Q: What does PBEsol give for Ga<sub>2</sub>CS (space group P3m1, #156) (+2.4% (10-10) biaxial strain)?
A: The min. optical phonon freq. at Γ (imag. as negative) is 97.67 cm⁻¹.

Q: What does PBEsol give for wurtzite indium monoarsenide?
A: The min. optical phonon freq. at Γ (imag. as negative) is 35.67 cm⁻¹.